First-principles data

## La3Cu2Zn [P4/mmm, no. 123]
r²SCAN results
calculated band gap: 0.0 eV

## Cm2SiO4(CO3) [P-1, no. 2]
HSE results
calculated band gap: 6.4 eV

## CsAlBP2O8(OH) [P21/c]
r²SCAN results
calculated band gap: 6.0 eV

## Ba5IrBi2 [Pnma, no. 62]
HSE results
calculated band gap: 0.0 eV